Within scalar-relativistic r²SCAN, the isolated neutral B–S diatomic system (most stable electronic state found) is found to have a highest occupied orbital energy (0.3 Å apart) of -1.55 eV, a highest occupied orbital energy (0.35 Å apart) of -1.84 eV, a highest occupied orbital energy (0.4 Å apart) of -2.02 eV, a highest occupied orbital energy (0.45 Å apart) of -2.12 eV, a highest occupied orbital energy (0.5 Å apart) of -2.17 eV and a highest occupied orbital energy (0.6 Å apart) of -2.20 eV.